DFT results

Eu2CdN2 (I4/mmm) by r2SCAN → E<sub>f</sub> -0.8 eV atom⁻¹